Crystal & Space group & System & Functional & Remark & Result \\
\hline
InAlN2 & P3m1 & - & DFT-PBE & - & hole conductivity effective mass (directional harmonic mean) 0.493 m_0 \\
Pb3Hf2SnO9 & P4mm & - & DFT-PBEsol & - & hole conductivity effective mass (directional harmonic mean) 0.725 m_0 \\
ordered In0.5Al1.5O3 & Cm & - & DFT-PBEsol & doubtful & hole conductivity effective mass (directional harmonic mean) 1.490 m_0 \\
ordered Cd0.5Zn0.5S0.5Se0.5 & P3m1 & (11-20) biaxial strain, ε = +3% & DFT-PBE & - & hole conductivity effective mass (directional harmonic mean) 0.237 m_0; E(ε) − E(0) 12.86 meV per atom; ⟨σ_∥⟩ (tension positive) 2.695 GPa \\